delafossite YCuO2 (R-3m), +1% uniaxial strain along [0001], other dimensions held / PBE0 / calculated smallest direct gap 4.994 eV